Calculated properties

| Compound | Functional | Remark | Migration barrier of the Cl interstitial or interstitialcy (along [1-10]) [eV] | Migration barrier of the Cl interstitial or interstitialcy (along [33-2]) [eV] |
|---|---|---|---|---|
| Cl diffusion along the Σ11 (113)[1-10] symmetric tilt grain boundary in bcc Mo | DFT-r2SCAN | this method missed its lab check | 0.94 | 3.58 |